First-principles data

* Mg4Ag5Zn, (110) film, about 9 Å thick, with Al for the outermost Mg: HSE06 DOS near E<sub>F</sub> (about ±0.2 eV) 0.288 states/eV per atom
* Sn<sub>4</sub>PtS<sub>3</sub>Se<sub>7</sub> in Cm, no. 8, nanosheet, 2-layer slab: r2SCAN (remark: doubtful) CBM depth below vacuum 5.19 eV
* KNaCdSnS<sub>4</sub> in I-4, no. 82, (100)-oriented surface, film thickness 13.9 Å: SCAN+rVV10 computed minimum direct energy gap 2.276 eV
* YPdAuIn in F-43m, no. 216, (110)-oriented surface, film thickness 7.2 Å: HSE06 computed band gap 0.00 eV
* BaMnRhP2 (100) surface in No. 119, 5.9 Å thick layer: r2SCAN (remark: doubtful) WF 3.40 eV
* AuSnSb<sub>2</sub> in I-42d, no. 122, (110)-oriented surface, film thickness 9.0 Å: r2SCAN+D3(BJ) (remark: doubtful: the gap is so narrow that the bands may be crossed or inverted) computed band gap 0.02 eV
* DyTlSe<sub>2</sub> in R-3m, no. 166: PET-OMat-S (machine-learned potential) atomic volume 29.5 Å^3/atom
* ordered Cd<sub>0.25</sub>Zn<sub>0.625</sub>Hg<sub>0.125</sub>S<sub>0.25</sub>Te<sub>0.75</sub> in Amm2, no. 38: r2SCAN density 5.772 g/cm^3, average nearest-neighbour interatomic distance 2.540 Å, cell parameter a 8.588 Å, b-axis length 8.681 Å, c 12.21 Å, average distance between Hg and its 4 nearest neighbours 2.790 Å
* Sc<sub>3</sub>C<sub>2</sub>Sb in P6<sub>3</sub>/mmc, no. 194, neutral Sb<sub>Sc</sub> (3-fold site), supercell size: 36 atoms: r2SCAN mean outward NN displacement Δr around the defect 0.039 Å, max. displacement of host atoms 0.279 Å
* D023 MgAg3 in I4/mmm, (100) surface, 10.2 Å film: HSE06 (remark: doubtful) DOS near E<sub>F</sub> (about ±0.2 eV) 0.312 states/eV per atom
* TlIrCrO<sub>6</sub> in P312, no. 149, neutral F<sub>i</sub>, supercell size: 27 atoms: r2SCAN-L (remark: doubtful) DOS near E<sub>F</sub> (about ±0.4 eV) 0.524 states/eV per atom, spin polarisation near the Fermi level 31.27 %, M<sub>tot</sub> per cell 1.672 μ_B, maximum local spin moment 1.833 μ_B
* ordered Ta<sub>0.5</sub>Nb<sub>0.5</sub>VO<sub>5</sub> in P1, no. 1, neutral Va<sub>O</sub> (site 8 of 10), relative to the pure elements, supercell of 28 atoms: TM (remark: doubtful: it includes the strain energy of another functional's geometry) defect formation enthalpy ΔH<sub>f</sub> 2.02 eV
* ordered Ta<sub>0.5</sub>Nb<sub>0.5</sub>Mo in P4/mmm, no. 123: HSE06 computed band gap 0.00 eV
* Sr<sub>2</sub>Ti<sub>2</sub>As<sub>2</sub>OF<sub>2</sub> in I4/mmm, no. 139, Mn<sub>Ti</sub>, 25% Mn-doped: r2SCAN DOS near E<sub>F</sub> (about ±0.4 eV) 0.255 states/eV per atom, spin polarisation near the Fermi level -12.97 %, M<sub>tot</sub> per cell 4.412 μ_B, maximum local spin moment 3.848 μ_B
* Ti<sub>4</sub>Nb<sub>3</sub> in P2<sub>1</sub>/m, no. 11, neutral v<sub>Nb</sub> (site 1 of 3), supercell size: 28 atoms: PBEsol DOS near E<sub>F</sub> (about ±0.4 eV) 1.510 states/eV per atom
* TlFeBr<sub>4</sub> in Pnna, no. 52, (001)-oriented surface, film thickness 5.1 Å: SevenNet-0 (machine-learned potential) (remark: not the ground state) surface energy σ 0.03 J m⁻²
* Co<sub>2</sub>Pt, slab cut parallel to the (110) plane, ≈7-Å-thick layer, film plane {100} in the underlying cubic frame, outermost Co exchanged for Rh: HSE06 (remark: doubtful: the cells may be in different spin or electronic states, so their differences needn't come from the stated change) WF 5.06 eV
* TiMo<sub>2</sub>Ga<sub>2</sub> in P4/mbm, no. 127, (101)-oriented surface, film thickness 9.1 Å: r2SCAN-L (remark: doubtful: it includes the strain energy of another functional's geometry) surface energy σ 2.22 J m⁻²
* CsSiTe3 in Cc, neutral Cs vacancy (17-fold site), 40-atom cell, from the pure elements: r2SCAN defect formation enthalpy ΔH<sub>f</sub> 3.32 eV
* Au<sub>3</sub>Ag<sub>3</sub>Al<sub>2</sub> in P-62m, no. 189, (10-10)-oriented surface, film thickness 18.8 Å: r2SCAN (remark: doubtful: it includes the strain energy of another functional's geometry) surface energy σ 1.08 J m⁻²
* Sn<sub>3</sub>SiSe<sub>5</sub>O<sub>3</sub> in C2, no. 5: PBEsol+D3(BJ) (remark: doubtful: it includes the strain energy of another functional's geometry) excess enthalpy over a mechanical mixture of C222 Sn<sub>3</sub>SiO<sub>8</sub> and C222 Sn<sub>3</sub>SiSe<sub>8</sub> 305.4 meV per atom
* CaTi<sub>3</sub>Bi<sub>4</sub> in Fmmm, no. 69, vanadium dopant on a Ti site (site 2 of 2), on 1 of 12 sublattice sites: PBEsol DOS near E<sub>F</sub> (about ±0.4 eV) 0.526 states/eV per atom
* IrRh<sub>2</sub>In<sub>4</sub> in R-3m, no. 166: r2SCAN formation energy per atom -0.38 eV per atom
* CaAuAl<sub>4</sub>Ge<sub>2</sub> in R-3m, no. 166, neutral Ge<sub>Au</sub>, supercell size: 32 atoms: TASK DOS near E<sub>F</sub> (about ±0.4 eV) 0.083 states/eV per atom